First-principles data

Formula, Symmetry, System, Functional, Result
Mo3AlGa2Sb3, Fmm2, -0.8% biaxial strain in the (100) plane, r2SCAN meta-GGA, volume 16.9 Å³/atom
InGa2P3, Cmc21, +2.4% biaxial strain parallel to (100), r2SCAN meta-GGA, "energy relative to the unstrained cell 13.41 meV/atom; mean in-plane stress, positive in tension 3.967 GPa"
Cs2Ni3Se4, Fmmm, -, DFT (PBEsol), lowest optical phonon at the zone centre (negative if imaginary) 49.55 cm⁻¹
Rb2KAu3Bi2, R-3m, -, DFT (PBEsol), lattice constant a 6.341 Å; lattice constant c 22.19 Å; density 7.859 g/cm³; mean distance to the nearest neighbour 3.096 Å; shortest distance from K to its first shell of neighbours 4.011 Å; longest distance from K to its first shell of neighbours 4.150 Å